First-principles data

Crystal, System, Functional, Remark, Result
an interstitial O2 molecule in amorphous In-Ga-Zn oxide (In:Ga:Zn = 1:3:6), "at a site beside a void where it rests at charge 0 as a triplet O2 molecule, with O bonded to no metal, and O bonded to no metal, Fermi level at the conduction band minimum, against O2 gas", DD-PBE0, "a learned potential made the glass; not checked against measurements, and a related check on crystals missed; without dispersion; one site in one model; includes a lasting rearrangement of the glass", charged-state formation energy (q = -1) -0.35 eV; charged-state formation energy (q = -2) -1.53 eV
chain-C6 adsorbed on Al/Sc-terminated Al3Sc(111), chain-C6: a chain of bare carbon atoms, r2SCAN+rVV10//rev-vdW-DF2, the same calculation in rev-vdW-DF2 missed its lab check, ΔE_f [CH4(g)/H2(g) reference] 11.26 eV